First-principles data

Compound; Symmetry; System; expt.; Method; Remark; Result
ordered NdAl0.5Ga0.5O3; R-3; (0001) biaxial strain, ε = +3%; -; PW91; -; "DOS within ~0.2 eV of E_F 3.161 states/eV per atom; spin polarisation near the Fermi level 100 %; highest spin moment of any atom 3.006 Bohr magnetons"
rock-salt LaS; Fm-3m; -; -; r2SCAN; -; "DOS within ~0.2 eV of E_F 0.553 states/eV per atom; Fermi velocity averaged over the Fermi surface 7.231 10⁵ m/s; G_VRH 42.53 GPa; VRH-averaged elastic modulus E 109.1 GPa; single-crystal elastic constant C11 201.8 GPa; single-crystal elastic constant C12 24.48 GPa"
epsilon-TiH2; I4/mmm; -1% biaxial strain in the (110) plane; -; PBEsol; -; "DOS within ~0.2 eV of E_F 0.337 states/eV per atom; Fermi velocity averaged over the Fermi surface 2.615 10⁵ m/s; energy relative to the unstrained structure 0.414 meV atom⁻¹; half-trace of the in-plane stress tensor (compression negative) -1.107 GPa"
WC-type HfS; P-6m2; -; -; PBEsol; doubtful; DOS within ~0.2 eV of E_F 0.070 states/eV per atom
HfSi2; Fm-3m; -; -; r2SCAN; -; "DOS within ~0.2 eV of E_F 0.795 states/eV per atom; Fermi velocity averaged over the Fermi surface 4.570 10⁵ m/s; relative energy vs. the Cmcm polymorph 849.6 meV atom⁻¹"
TaSi3C2Ge2; Cmm2; 5 GPa; -; r2SCAN+rVV10; -; DOS within ~0.2 eV of E_F 0.294 states/eV per atom
ordered Si0.5Ge0.5; P63/mmc; 2 GPa; -; rSCAN; -; "DOS within ~0.2 eV of E_F 0.330 states/eV per atom; Fermi velocity averaged over the Fermi surface 11.92 10⁵ m/s"
BaPtSi3; I4mm; -0.5% [001] uniaxial strain; -; PBEsol; -; "DOS within ~0.2 eV of E_F 0.336 states/eV per atom; energy relative to the unstrained structure 0.276 meV atom⁻¹; uniaxial stress (tension positive) -0.702 GPa"
Fe2OS; R3m; -; -; SCAN; doubtful; DOS within ~0.2 eV of E_F 0.460 states/eV per atom
GaAlNSb; P3m1; in the GaAlNAs lattice; -; vdW-DF-cx; -; "DOS within ~0.2 eV of E_F 0.309 states/eV per atom; Fermi velocity averaged over the Fermi surface 5.173 10⁵ m/s"
La2PtO4; I4/mmm; -; -; PBEsol; doubtful; DOS within ~0.2 eV of E_F 0.163 states/eV per atom
rock-salt gallium phosphide; Fm-3m; -; -; PBEsol; -; "DOS within ~0.2 eV of E_F 0.531 states/eV per atom; Fermi velocity averaged over the Fermi surface 8.338 10⁵ m/s; energy difference ΔE with respect to the zincblende phase 347.3 meV atom⁻¹"
CaY6Li; P-6m2; -; -; r2SCAN; -; DOS within ~0.2 eV of E_F 1.972 states/eV per atom
CuSnO2; P4mm; -; -; rVV10; doubtful; DOS within ~0.2 eV of E_F 0.357 states/eV per atom
Zr2Nb3C2N3; R3m; 12 GPa; -; vdW-DF2; -; DOS within ~0.2 eV of E_F 0.362 states/eV per atom
CdB4Ge; Pmmm; -; -; PBEsol+SOC; -; DOS within ~0.2 eV of E_F 0.253 states/eV per atom
BaSrIrO4; I4mm; -; -; r2SCAN; -; DOS within ~0.2 eV of E_F 0.526 states/eV per atom
SrMnO3; Pm-3m; -; -; BLYP; "not the ground state; doubtful"; "DOS within ~0.2 eV of E_F 0.293 states/eV per atom; spin polarisation near the Fermi level 73.72 %"
PbNbO3; Pm-3m; -; -; LDA; -; DOS within ~0.2 eV of E_F 0.377 states/eV per atom
Al2Ru; P-3m1; in the Al2Cu lattice; -; r2SCAN; -; DOS within ~0.2 eV of E_F 0.530 states/eV per atom
hcp ruthenium; -; (10-10) biaxial strain, ε = -1.6%; -; rSCAN; -; "DOS within ~0.2 eV of E_F 0.770 states/eV per atom; Fermi velocity averaged over the Fermi surface 7.098 10⁵ m/s"
zinc silicon nitride; Ima2; -; -; revPBE+D3(BJ); doubtful; DOS within ~0.2 eV of E_F 0.035 states/eV per atom
MnCoS; F-43m; -; -; SCAN; -; "DOS within ~0.2 eV of E_F 0.644 states/eV per atom; Fermi velocity averaged over the Fermi surface 2.593 10⁵ m/s; spin polarisation near the Fermi level 100 %; highest spin moment of any atom 3.624 Bohr magnetons"
Mn2Hg2S3Se; R3m; -; -; PBE; "not the ground state; doubtful"; "DOS within ~0.2 eV of E_F 0.043 states/eV per atom; spin polarisation near the Fermi level 39.17 %"
Zr3MoN2; Imm2; -; -; PBE; -; DOS within ~0.2 eV of E_F 0.565 states/eV per atom
CdZn2PAs; P4mm; -; -; PBE; -; DOS within ~0.2 eV of E_F 0.230 states/eV per atom
TiS; P63/mmc; -; -; PBE; -; "DOS within ~0.2 eV of E_F 0.551 states/eV per atom; Fermi velocity averaged over the Fermi surface 2.652 10⁵ m/s"
CuZnAs; F-43m; (001) biaxial strain, ε_∥ = +2%, ε_⊥ = 0; -; PBE; -; "DOS within ~0.2 eV of E_F 0.124 states/eV per atom; energy relative to the unstrained structure 7.902 meV atom⁻¹; half-trace of the in-plane stress tensor (compression negative) 3.248 GPa"
NbHg6; Fm-3m; -; -; WC; -; DOS within ~0.2 eV of E_F 0.890 states/eV per atom
Sn2AlBiO6; Fm-3m; 6 GPa; -; PBE; -; DOS within ~0.2 eV of E_F 0.017 states/eV per atom
manganese gallium nitride; Pm-3m; -; ordered moment = 2.34 μB (cubic, for Mn, 4.2 K); AM05; -; "DOS within ~0.2 eV of E_F 0.685 states/eV per atom; spin polarisation near the Fermi level -25.73 %; highest spin moment of any atom 0.970 Bohr magnetons"
ordered Zr0.5Ti0.5Se2; P-4m2; 3 GPa; -; PBE; doubtful; DOS within ~0.2 eV of E_F 0.117 states/eV per atom